gamma-MgH₂, starting space group Pbcn / SCAN (remark: doubtful: it includes the strain energy of another functional's geometry) / relative energy (rutile phase = 0) 2.05 meV atom⁻¹
fluorite-type MgF₂ / PBEsol+D3(BJ) (remark: doubtful: it includes the strain energy of another functional's geometry) / relative energy (rutile phase = 0) 120.4 meV atom⁻¹